First-principles data

tetragonal FeCo₅Ga₂ (I4/mmm); r²SCAN; bulk elastic modulus: 180 GPa
YTiO3F (C2/m); r²SCAN; bulk elastic modulus: 93 GPa
monoclinic ZrTa₂Se₆ (C2/m); r2SCAN+rVV10; bulk elastic modulus: 41 GPa
cubic Fe₁₃Pt₃ (Pm-3m); r²SCAN; bulk elastic modulus: 194 GPa
trigonal K₂Al₂Sb₂O₇ (P-3m1); r²SCAN; bulk elastic modulus: 52 GPa
trigonal BaSiTeO₆ (P312); r2SCAN+rVV10; bulk elastic modulus: 120 GPa
D88 Zr₅Si₃; r²SCAN; bulk elastic modulus: 133 GPa
ErMn2Ge2 (I4/mmm); r²SCAN; bulk elastic modulus: 87 GPa